We ran PBEsol on a neutral S vacancy in AgAsS (Pnma) (48-atom cell) and found that its calculated electronic gap between occupied and empty levels is 0.081 eV.
We ran HSE06 on a neutral Zn vacancy (site 1 of 3) in Cd4Zn3Se2Te5 (R3m) (42-atom cell) and found that its calculated electronic gap between occupied and empty levels is 0.000 eV.
When Sn3Ge2Si7 (P3m1) is calculated with PBEsol, the calculated electronic gap between occupied and empty levels is 0.062 eV.
When As substituting for S (site 2 of 4) in Ag2CdSnS4 (Pm) (1 in 16) is calculated with PBEsol, the calculated electronic gap between occupied and empty levels is 0.000 eV.
When CdZn7S6Te2 (P3m1) is calculated with PBEsol, the calculated electronic gap between occupied and empty levels is 0.114 eV.
When molybdenum on the magnesium site (Mo_{Mg}) in chalcopyrite MgSiP2 (sublattice concentration 1/16) is calculated with LDA, the calculated electronic gap between occupied and empty levels is 0.388 eV.
When iodine on the sulfur site (I_{S}) (site 1 of 3) in orthorhombic Cu2ZnSiS4 (3.12% I doping) is calculated with DD-r²SCANH, the calculated electronic gap between occupied and empty levels is 1.371 eV, the total spin magnetic moment of the cell is 1 Bohr magnetons and the maximum atom-resolved spin moment is 0.263 Bohr magnetons.
We ran PBEsol on tellurium on the arsenic site (Te_{As}) (site 5 of 6) in Ga2AlB3As6 (P1) (sublattice concentration 1/24) (remark: doubtful: it relaxed to a cell whose proportions differ from the given one's by over 8%) and found that its calculated electronic gap between occupied and empty levels is 0.000 eV.
When W substituting for Co in B20 CoSi (P213) (1 in 16) is calculated with HSE06, the calculated electronic gap between occupied and empty levels is 0.000 eV.
When rhenium on the germanium site (Re_{Ge}) in chalcopyrite-type ZnGeP2 (sublattice concentration 1/8) is calculated with r²SCAN0, the calculated electronic gap between occupied and empty levels is 1.423 eV, the total spin magnetic moment of the cell is 1 Bohr magnetons and the maximum atom-resolved spin moment is 0.568 Bohr magnetons.
We ran r2SCAN on bismuth on the cadmium site (Bi_{Cd}) in stannite Cu2CdSiTe4 (sublattice concentration 1/4) and found that its calculated electronic gap between occupied and empty levels is 0.000 eV.
We ran HSE06+D3(BJ) on arsenic on the selenium site (As_{Se}) (site 1 of 3) in WMoSe3Te (P-3m1) (sublattice concentration 1/24) and found that its calculated electronic gap between occupied and empty levels is 0.000 eV.